Computed values

Task: estimate the r2SCAN result for ScIr3B (Pm-3m, no. 221).
Answer: incompressibility 257 GPa

Q: What does r2SCAN+rVV10 give for Na2PdH4 (I4/mmm)?
A: The average volume per atom is 12.7 Å³/atom.

Q: What does r2SCAN give for GaAl2P3 (Cc, no. 9)?
A: The λ (r2SCAN, 0.05 holes/atom) is 0.27, the Allen–Dynes log-average phonon frequency (0.05 holes/atom, r2SCAN) is 24.6 meV, the anisotropic T_c at a doping of 0.05 holes per atom (r2SCAN) is 0.0 K and the r2SCAN superconducting transition temperature at a doping of 0.05 holes per atom is 0.0 K.

Task: estimate the r2SCAN result for U2V2C3 (C2/m, no. 12).
Answer: average volume per atom 12.7 Å³/atom

Q: What does r2SCAN give for MoTeO6 (R-3)?
A: The G-modulus is 104 GPa and the Young's modulus is 216 GPa.

Task: estimate the r2SCAN+U result for ZnFeO2 (Fdd2, no. 43).
Answer: maximum atomic magnetic moment μ_max 3.29 Bohr magnetons, μ_0M_s 0.00 T and lowest energy among non-FM spin configurations, referenced to FM -69 meV per magnetic atom

Task: estimate the r2SCAN result for indium monoxide (InO) (I4/mmm, no. 139).
Answer: ε_∞ (r2SCAN) 5.18

Q: What does r2SCANh give for Ti2VO6 (P42/m, no. 84)?
A: The computed smallest direct gap is 2.23 eV, the crystallographic density D_x is 4.37 g/cm³ and the decomposition energy ΔE_d (compound minus competing phases) is 19 meV atom⁻¹.

Q: What does r2SCAN give for Ta5As4Se (P-6m2, no. 187)?
A: The average volume per atom is 17.4 Å³/atom.

Task: estimate the PBEsol result for CuNi5S4 (C2, no. 5).
Answer: E_f -0.40 eV per atom

Q: What does r2SCAN give for Hf4Zr6Rh9AuSn2Bi8 (P-4, no. 81)?
A: The E_f is -0.78 eV per atom.

Q: What does Boltzmann equation in r2SCAN give for Ca2ZnSiTe (P63/mmc, no. 194) (temperature: 300)?
A: The mode-averaged phonon linewidth normalized by frequency at 300 K with the r2SCAN meta-GGA is 1.1 % and the off-diagonal share of the lattice thermal conductivity at 300 K from r2SCAN Boltzmann transport is 2.33 %.